Simulation summary

* La2YCuO6 (space group No. 10): SevenNet-0 (machine-learned potential) volume 14.4 Å³ per atom
* AgAl4 (space group No. 166): HSEsol volume 16.2 Å³ per atom
* VPt2Ga (space group No. 225): DFT-PBEsol volume 14.6 Å³ per atom
* In3Ga4SbAs6 (space group No. 8): DFT (r2SCAN) volume 25.9 Å³ per atom